formula & space group & system & theory & remark & isotropic ⁶⁹Ga hyperfine coupling a [MHz] & axial ⁶⁹Ga hyperfine coupling b (A∥ = a + 2b) [MHz] \\
\hline
wurtzite GaN & P63mc & B on Ga's site next to Fe on Ga's site, charge +1, spin 3, about C1 symmetry, nucleus: Ga with 4 N at 1.94 to 1.96 Å, 3.18 Å from the atom with the most spin & PBEsol on HSE06 geometries & a state with opposed spins is lower; not HSE06's ground state; the isotropic part lacks core polarization & 8.19 & 1.19 \\